Simulation summary

| crystal | method | work of separation [J/m²] | shortest distance across [Å] | interface dipole [eV] |
|---|---|---|---|---|
| P-3m1 CaO2H2(0001) on I4/mmm Ca2ZnN2(001) | r²SCAN+rVV10 | 1.33 | 1.03 | -0.20 |